Computed values

[PBEsol on HSE06 geometries] c-Si, complex formed by substitutional Te and substitutional B, charge 0, spin 1/2, about Cs symmetry, nucleus: Si with 4 Si at 2.36 Å, 5.8 Å from the atom with the most spin, mean of 2 alike (remark: the cell is far too small for this state; sensitive to the k-mesh; the isotropic part lacks core polarization): ²⁹Si Fermi contact term = -20.8 MHz, anisotropic ²⁹Si hyperfine constant b (A∥ = a + 2b) = -0.24 MHz
[PBEsol on HSE06 geometries] 4H-SiC, Re substituting for Si, 4H polytype, charge 0, spin 1/2, on the hexagonal site of Si, about Cs symmetry, nucleus: Si with 4 C at 1.88 to 1.89 Å, 3.14 Å from the atom with the most spin, mean of 2 alike (remark: a mean over unlike nuclei or directions; the isotropic part lacks core polarization): ²⁹Si Fermi contact term = -12.4 MHz, anisotropic ²⁹Si hyperfine constant b (A∥ = a + 2b) = -1.35 MHz